We ran mTASK on BaPdO₃ (R3̄, rhombohedral) and found that its mean electron effective mass is 2.45 electron masses.

We ran Stillinger-Weber (force field) on ordered HgSe₀.₄Te₀.₆ (R3m, rhombohedral) (+0.75% uniaxial strain along [1-100]) and found that its energy relative to the unstrained cell is 0.249 meV/atom and its uniaxial stress, positive in tension is 0.321 GPa.

When Ga₂AlN₂P (Cm, monoclinic) is calculated with GGA-PBEsol (remark: without LO-TO splitting), the highest zone-center phonon frequency is 652 cm⁻¹.

When BaPd₃Ga₂ (P6/mmm, hexagonal) is calculated with AM05, the volume is 18.8 Å³ per atom.

We ran GGA-PBEsol on RbCdClBr₂ (P2₁/m, monoclinic) and found that its lowest optical phonon at the zone centre (negative if imaginary) is 36.92 cm⁻¹, its mean electronic relative permittivity is 3.352 and its long-wavelength refractive index (mean over directions) is 1.831.

We ran GGA-PBEsol on LiLaTe2 (R-3m) and found that its elastic Debye temperature is 187.6 K.

When NbSn₃S₈ (P3̄m1, trigonal) (at 1 GPa) is calculated with r2SCAN+D3(BJ), the lowest optical phonon at the zone centre (negative if imaginary) is -69.53 cm⁻¹.

When Nb6C3N (R3) is calculated with r²SCAN, the resistivity at 300 K is 89.0 μΩ cm.

When WMo2S5Se (P3m1) is calculated with vdW-DF2, the volume is 20.5 Å³ per atom.

When Sb₂Se₂Te (R3m, rhombohedral) is calculated with PET-OMat-S+D3(BJ) (machine-learned potential), the lowest optical phonon at the zone centre (negative if imaginary) is 50.00 cm⁻¹.

When Ba₂N₂F (C2/c, monoclinic) (-2% biaxial strain in the (001) plane) is calculated with r²SCAN (remark: doubtful), the energy relative to the unstrained cell is 3.884 meV/atom.

We ran LDA on Ta₃Be₂ (P4/mbm, tetragonal) and found that its formation energy is -0.15 eV per atom.

When ordered Ga₀.₆₂₅Al₀.₃₇₅As (Amm2, orthorhombic) is calculated with r²SCAN, the formation energy is -0.52 eV per atom.

When LaYO₂BrI (Imm2, orthorhombic) is calculated with r2SCAN+D3(BJ), the volume is 23.2 Å³ per atom.

When ScZrN (P6̄m2, hexagonal) (-0.75% biaxial strain in the (11-20) plane) is calculated with HSE06, the volume is 15.6 Å³ per atom.

When K₃P (P6₃/mmc, hexagonal) is calculated with HSE06, the formation energy is -0.23 eV per atom.